Calculated properties

Crystal; Symmetry; Theory; Magnetization M [μB/atom]
tetragonal Au₂SrSi₂; I4/mmm; PBEsol; 0.0
krauskopfite (BaSi₂O₄(OH)₂·2H₂O); -; r²SCAN; 0.0
tetragonal InZr₃; I4/mmm; PBE; 0.0
orthorhombic AlMoB₃; Cmcm; r²SCAN; 0.0